Calculations on the SrAsH(110) surface (P2₁/m) (15.8 Å film) with DFT (LDA) yield an electron affinity of 3.15 eV. Calculations on the InAl₂B₂As₅(112̄0) surface (R3m) (7.6 Å film) with DFT-PBEsol yield an electron affinity of 4.39 eV. Calculations on a (100)-oriented surface of NaO (disodium peroxide) (Immm) (12.5 Å film) with vdW-DF-C09 yield an electron affinity of 1.57 eV. Calculations on the Sr₂Zn₃As₂O₂(100) surface (I4/mmm) (4.1 Å film) with vdW-DF-C09 yield an electron affinity of 2.34 eV.